First-principles data

1. regular Ge-O bond near the GeO₂/Ge(001) interface, 1.4 Å into the amorphous GeO2 from interface 1, total charge 0, reaction: among the atoms of Ge-O + H2O, a step that breaks Ge-O and O-H and forms Ge-O and O-H: HISS (remark: one path at one site in one model; a more direct path may be much lower; more than one step, with one saddle converged; not checked against measurements) energy of the transition state with respect to the neutral site plus free H₂O 0.68 eV